{"formula": "Mg4CuTl5", "sg": "#83", "xc": "r2SCAN", "calculated density [g/cm³]": 8.28, "energy above the lowest-energy combination of other phases [meV/atom]": 71, "cohesive energy Ec [eV atom⁻¹]": 2.10, "total DOS at the Fermi energy [per eV per atom]": 0.37}
{"formula": "disilver selenide (Ag2Se)", "sg": "#194", "expt.": "Ag2Se (P212121): density 8 g/cm³, cohesive energy 2.91 eV per atom (heats of formation)", "xc": "r²SCAN+rVV10", "calculated density [g/cm³]": 7.46, "energy above the lowest-energy combination of other phases [meV/atom]": 105, "cohesive energy Ec [eV atom⁻¹]": 3.03, "total DOS at the Fermi energy [per eV per atom]": 0.04}
{"formula": "Th2SiAs3", "sg": "#115", "xc": "r2SCAN", "calculated density [g/cm³]": 8.28, "energy above the lowest-energy combination of other phases [meV/atom]": 203, "cohesive energy Ec [eV atom⁻¹]": 5.21, "total DOS at the Fermi energy [per eV per atom]": 0.38}
{"formula": "AcTaO4", "sg": "#88", "xc": "r2SCAN", "calculated density [g/cm³]": 8.54, "energy above the lowest-energy combination of other phases [meV/atom]": 25, "cohesive energy Ec [eV atom⁻¹]": 7.31}
{"formula": "KMnInAs2", "sg": "#156", "xc": "r2SCAN", "calculated density [g/cm³]": 4.47, "cohesive energy Ec [eV atom⁻¹]": 2.99}
{"formula": "SrPdCl6", "sg": "#216", "xc": "r²SCAN+rVV10", "calculated density [g/cm³]": 3.29, "energy above the lowest-energy combination of other phases [meV/atom]": 65, "cohesive energy Ec [eV atom⁻¹]": 3.21}
{"formula": "RuBr2F", "sg": "#71", "xc": "optB86b-vdW", "calculated density [g/cm³]": 5.35, "energy above the lowest-energy combination of other phases [meV/atom]": 64, "total DOS at the Fermi energy [per eV per atom]": 0.60}
{"formula": "Li15Cu8Al6", "sg": "R-3m", "xc": "r2SCAN", "calculated density [g/cm³]": 3.26, "energy above the lowest-energy combination of other phases [meV/atom]": 28, "cohesive energy Ec [eV atom⁻¹]": 2.76, "total DOS at the Fermi energy [per eV per atom]": 0.31}